Calculated properties

the gas-phase dissociative electron attachment e⁻ + AuCl(CO) → Au(CO) + Cl⁻; CCSD(T)//ωB97X-D3(BJ) (remark: not checked against measurements); thermochemical threshold E$_{th}$(0 K) 1.08 eV
wurtzite GaN co-doped with Mg (33.3% of cation sites) and Ta (16.7% of cation sites), cell relaxed to zero stress, single Ga$_{24}$Mg$_{16}$Ta$_{8}$N$_{48}$ SQS, all units switched together via the layered hexagonal phase; LDA (remark: not checked against measurements); activation barrier for ferroelectric switching 93.9 meV per formula unit; total energy change on polarization reversal with the dopant configuration frozen -8.8 meV per formula unit; ferroelectric polarization P$_{s}$ along c, half of the total reversal 2P_s 119.2 μC cm⁻²
beta-Si3N4 (P63/m), atom: N with 3 Si at 1.73 to 1.74 Å; r2SCAN ΔSCF (remark: such values missed their lab check); N 1s binding energy minus its site-averaged value in the defect-free lattice 0.10 eV
HCl adsorbed on the clean ZrN(100) surface, coverage 0.73 per nm², reacted: split into Cl (on Zr) and H (on Zr), 1 Cl-H bond opened; RPBE (remark: the program warned about an electronic state); shortest Cl_ads–Zr_surf bond distance 2.51 Å
Ni at the Σ5 [001] symmetric tilt grain boundary with (210) boundary plane in fcc Cu, number of solute atoms per unit GB area = 1.17 nm⁻²; RPBE (remark: the same calculation in r2SCAN missed its lab check; the solute's site lies off the boundary plane); E$_{seg}$ at the most stable site (reference: most stable site in bulk Cu, negative = bound) 0.00 eV
antipolar Pbca phase of Hf$_{0.5}$Zr$_{0.5}$O$_{2}$ with Sc substituted on 6.25% of the cation sites and 1.56% of the O sites vacant for charge compensation, in-plane lattice fixed to the polar phase's (001) plane at -1% biaxial strain, most stable orientation of this phase, one Hf$_{15}$Zr$_{15}$Sc$_{2}$O$_{63}$ special quasirandom structure; LDA (remark: not checked against measurements); shortest pseudocubic lattice parameter 4.946 Å; intermediate pseudocubic lattice constant 5.053 Å; longest pseudocubic lattice constant 5.135 Å
TaN (P-6m2), WC-type structure, in tension along [2-1-10], other stresses relaxed; r2SCAN; true tensile stress at 15% strain 57.9 GPa; true tensile stress at 17.5% strain 62.2 GPa; true tensile stress at 20% strain 65.2 GPa; true tensile stress at 22.5% strain 66.9 GPa; true tensile stress at 25% strain 67.3 GPa; true tensile stress at 27.5% strain 66.9 GPa
SiCl$_{4}$(a) → SiCl$_{3}$(a) + Cl(a) on the Si-terminated (111) face of NiSi$_{2}$; optB88-vdW//rev-vdW-DF2 (remark: the same calculation in rev-vdW-DF2 missed its lab check); activation energy from the adsorbed reactant 0.62 eV; E$_{a}$,app (from the gas-phase reactant) 0.10 eV
clean GaN(10-10), neutral Zn atom on Ga's site, 1.32 nm² cell; RPBE//r2SCAN+rVV10 (remark: r2SCAN+rVV10 missed its lab check; a carrier lies partly on the slab's underside); segregation energy, 6th atomic layer → first (top) atomic layer (negative = favourable) -0.94 eV; total-energy difference E$_{2nd}$ layer − E$_{6th}$ layer 0.02 eV; ΔE$_{seg}$(L6→L3), negative for favourable segregation -0.29 eV; E(layer 4) − E(layer 6) -0.07 eV
4H-SiC (P63mc) with N on 2.08% of the Si sites (1.0×10²¹ cm⁻³), periodic array of neutral dopants, site beside 4 C (hexagonal), at the undoped r2SCAN lattice, site symmetry 3m, no spin-orbit coupling; TASK on r2SCAN geometries (remark: not checked against measurements; another form is close in energy, and other methods may prefer it); calculated mean energy of the minority-spin N p level in the gap (above the valence band edge) 2.32 eV; calculated bottom of the minority-spin N p level in the gap (above the valence band edge) 2.28 eV; calculated top of the minority-spin N p level in the gap (above the valence band edge) 2.35 eV; filling of the minority-spin N p level in the gap 0.0 %; share on N of the minority-spin N p level in the gap 29 %
a free-standing (100) film of 6 cation layers cut from polar orthorhombic (Pca21) ZrO2, polar axis c, 2×1 cell, bare; r2SCAN+rVV10 (remark: not checked against measurements); effective coordination number in cation layer 1 from the surface, averaged over both faces 4.8; effective coordination number in cation layer 2 from the surface, averaged over both faces 6.0; effective coordination number in cation layer 3 from the surface, averaged over both faces 6.4
gaseous Zr(NMe2)4(NH2Me); PBE0-D3(BJ); total dipole moment 3.80 D; HOMO level -5.08 eV; calculated E$_{gap}$ (HOMO-LUMO) 4.58 eV; zero point energy 1026.5 kJ mol⁻¹; S° at T = 298 K 699 J/(mol K); strongest IR band position (harmonic) 2946 1/cm
the gas-phase dissociative electron attachment e⁻ + YHEt2 → YHEt + C2H5⁻; r2SCAN-D4//ωB97X-D3(BJ) (remark: not checked against measurements); thermochemical threshold E$_{th}$(0 K) 3.08 eV
InGaZnO$_{4}$ (amorphous, low density, 5.24 g/cm³), Ga atom (neighbours O at 1.85, 1.88, 1.95, 1.98 and 2.15 Å; nearest metal Zn at 3.03 Å), pristine structure from quench run 2; r2SCAN ΔSCF (remark: not checked against measurements; a learned potential made the glass); Ga 2p BE shift vs. mean Ga BE of the defect-free film -0.17 eV
amorphous oxide with a metal composition of In:Ga:Zn = 1:3:6, O atom (bonded to 1 Ga and 2 Zn; 3.06 Å from the defect) at an O vacancy holding one H (charge +1; as H on metal; the missing O was bonded to 1 In, 2 Ga and 1 Zn; nearest metals Ga at 1.8 Å, Zn at 1.9 Å, In at 2.6 Å, Ga at 2.9 Å and Ga at 3.3 Å); HSE06 on r2SCAN geometries (remark: such values missed their lab check; a learned potential made the glass; includes a lasting rearrangement of the glass); NQCC C_Q for ¹⁷O 5.24 MHz
bare C54-TiSi$_{2}$(001) slab, HfCl4 adsorbed on a full inhibitor layer of butanethiol (bound by BuSH → C4H9S* + H*; 5.1 per nm²), 1.57 nm² supercell; r2SCAN+rVV10 (remark: the slab has a lower form); d$_{min}$(Hf_molecule–H_inhibitor) 3.06 Å; precursor Hf height above the top non-hydrogen atom of the undisturbed layer 1.8 Å; net Bader charge of the adsorbed molecule 0.01 e
zinc blende GeSi, $\mathrm{Au_{Si}}$; r2SCAN with HSE06 band edges (remark: a further charge may be stable); upper limit of the stable charge-state range 0.00 e; lowest value of q among the stable charge states -1 e
tetragonal BaTiO$_{3}$ (P4mm), $\mathrm{Ga_{Ba}}$; DD-RSH-CAM (remark: the perfect host is probably unstable at 0 K; this method missed its lab check); upper limit of the stable charge-state range 1 e; lowest value of q among the stable charge states -1 e
near-interface regular Si-Si bond in SiO$_{2}$ on Si(001), 0.2 Å into the amorphous SiO2 from interface 2, at a site bonded to 1 O + 3 Si, Fermi level at the VBM of Si; r2SCAN (remark: one site in one model; not checked against measurements); formation energy from the neutral site as built, charge 0 0.00 eV
oxidation of SiH(GeH$_{3}$)(SiH$_{3}$)-SiH$_{3}$ (a cluster analogue of SiGe) at its Si-Si linkage by H$_{2}$O$_{2}$ in aqueous media, 3 extra explicit H2O, [etchant] = 1 M, multistep oxidation pathway; LC-ωPBE-D3(BJ)/SMD//B3LYP-D4 (remark: this method missed its lab check); Δ‡G at 25 °C (greatest increase from the reactants or any preceding local minimum) 153.5 kJ mol⁻¹; decadic logarithm of the Eyring–Polanyi rate per bond in s⁻¹ at 25 °C with etchant at 1 mol dm⁻³ -14.1
pristine Pt(111), reaction Hf(NMe2)4 → Hf(NMe2)3* + NMe2* (Hf(NMe2)4 = tetrakis(dimethylamido)hafnium) at a full inhibitor layer of 3-hexyne (bound by hexyne → C6H9* + ½ H2; 3.0 per nm²), less one molecule per cell,, surface cell area 1.67 nm², p = 10 Pa; transition-state theory on r2SCAN+rVV10 (remark: not checked against measurements; an unconfirmed saddle; the product can fall back, so it assumes a further step that takes 1 s; with estimated vibrations); lg(r$_{net}$ / s⁻¹) per site, competing pathways excluded, T = 150 °C -22.8; lg(r$_{net}$ / s⁻¹) per site, competing pathways excluded, T = 250 °C -22.0; lg(r$_{net}$ / s⁻¹) per site, competing pathways excluded, T = 350 °C -21.4
SrZrO$_{3}$ (perovskite), (001)-oriented film under -2% biaxial strain, space group P21/m; DD-PBE0 on r2SCAN+rVV10 geometries (remark: not checked against measurements); calculated band-gap energy 5.84 eV
displacement of H$_{2}$O from [InCl$_{4}$(H$_{2}$O)$_{2}$]⁻ by Cl⁻ to form [InCl$_{5}$(H$_{2}$O)]²⁻ in water; ωB97M-V/SMD//B3LYP-D4 with no outer waters (remark: this method missed its lab check; the method's mean absolute error on like measurements is 8.1 log units); log₁₀ K$_{bind}$ (25 °C) 2.3; standard Gibbs energy of reaction (Δ$_{r}$G°) at 25 °C -13.3 kJ mol⁻¹
abstraction reaction GeCl$_{4}$ + SiCl$_{3}$ → GeCl$_{3}$ + SiCl$_{4}$ in the gas phase; transition-state theory with Eckart tunneling on PW6B95-D3(BJ)//ωB97X-D3(BJ); log10 of the bimolecular rate constant in cm³/(molecule·s) at 100 °C (high-pressure limit) -16.1; log10 of the bimolecular rate constant in cm³/(molecule·s) at 200 °C (high-pressure limit) -15.7; log10 of the bimolecular rate constant in cm³/(molecule·s) at 300 °C (high-pressure limit) -15.4; log10 of the bimolecular rate constant in cm³/(molecule·s) at 400 °C (high-pressure limit) -15.2